First-principles data

Q: What does HSE06 give for the V$_\text{Ga}$-Te$_\text{P}$ associate in zinc-blende GaP (space group F$\bar{4}$3m) (charge -1, spin 1/2, about Cs symmetry, nucleus: P with 3 Ga at 2.35 Å, with the most spin) (remark: the isotropic part lacks core polarization)?
A: The isotropic ³¹P hyperfine coupling a is 397 MHz and the axial ³¹P hyperfine coupling b (A∥ = a + 2b) is 218 MHz.

Task: estimate the PBEsol on HSE06 geometries result for the O$_\text{P}$-O$_\text{P}$ associate in zinc-blende InP (charge +1, spin 1/2, about Cs symmetry, nucleus: P with 4 In at 2.55 to 2.58 Å, 6.14 Å from the atom with the most spin) (remark: this charge is never the stable one; the isotropic part lacks core polarization; in a test radical the isotropic part was over 25% off the all-electron value).
Answer: isotropic ³¹P hyperfine coupling a 6.21 MHz and axial ³¹P hyperfine coupling b (A∥ = a + 2b) 4.11 MHz